Simulation summary

At the GGA-PBEsol level, a (100)-oriented CuKS$_{2}$ surface (space group Cmcm, No. 63) (8.1 Å thick layer) shows an E$_{vac}$ − E$_{VBM}$ of 4.72 eV.
According to GGA-PBE, a (110)-oriented chalcopyrite AgGaTe$_{2}$ surface (4.4 Å thick layer) has an E$_{vac}$ − E$_{VBM}$ of 5.23 eV.
At the r2SCAN+D3(BJ) level, NbWS4 (space group Cm) shows a mean density of states in a window of roughly ±0.2 eV centred on E$_{F}$ of 0.408 states/eV per atom.
At the HSE level, a neutral In vacancy in InGaP2 (space group P3m1) (36-atom cell) shows a calculated max. energy gap near E$_{F}$ of 0.901 eV, a calculated energy of the lowest unoccupied state relative to the highest occupied state of 0.000 eV and a maximum site-projected spin moment of 0.116 μ_B. In experiments on undoped Ga0.5In0.5P (alloy, F-43m), the band gap is 1.98 eV.
At the GGA-PBE level, N$_{2}$ScY (space group P4/mmm, No. 123) shows an arithmetic mean of the Voigt and Reuss shear moduli of 132.9 GPa, a Young's modulus E in the Hill approximation of 317.7 GPa, an elastic modulus C$_{11}$ of 352.1 GPa, an elastic modulus C$_{12}$ of 78.08 GPa, an elastic modulus C$_{13}$ of 89.52 GPa and an elastic modulus C$_{33}$ of 345.7 GPa.
According to LAK, N$_{3}$NbTa$_{2}$ (space group P$\bar{6}$, No. 174) has a mean density of states in a window of roughly ±0.4 eV centred on E$_{F}$ of 0.093 states/eV per atom.
According to HSE, the (111) surface of PdTe2 (space group Pa-3) (11.4 Å film) has an electron work function of 5.16 eV.
According to GGA-PBE, a (110)-oriented chalcopyrite As$_{2}$SnZn surface (space group I$\bar{4}$2d, No. 122) (4.1 Å thick layer) has a calculated E$_{g}$ of 0.89 eV. Measurements on bulk As2SnZn (chalcopyrite, I-42d) find a band gap of 0.73 eV (at Γ).
According to r²SCAN, a Bi substitutional on Ge (Bi$_\text{Ge}$) (next to 1 Ge and 3 Si) in ordered Si$_{0.5}$Ge$_{0.5}$ (space group Cm, No. 8) (-1% (10$\bar{1}$0) biaxial strain ({211} of the parent cubic lattice), 1 out of 27 replaced) (remark: doubtful: it includes the strain energy of another functional's geometry) has an energy of substitution of 1.80 eV.
At the PET-OMAD-S (machine-learned potential) level, a (010)-oriented CNNb$_{4}$ surface (space group P2$_{1}$/m, No. 11) (9.3 Å thick layer) shows a surface formation energy of 2.86 J/m2.
At the PBE+D3 level, a neutral Cl-on-Ca antisite (Cl$_\text{Ca}$) in novgorodovaite (CaCH$_{2}$O$_{3}$Cl) (32-atom supercell, elemental reference states) (remark: doubtful: it includes the strain energy of another functional's geometry) shows a formation enthalpy of 10.55 eV.
At the DFT-LDA level, neutral interstitial O (O_i) in ordered RbO3I0.5Br0.5 (space group R3m) (30-site supercell, all Δμ = 0 relative to the elemental phases) (remark: doubtful: it includes the strain energy of another functional's geometry) shows a formation enthalpy of 0.82 eV.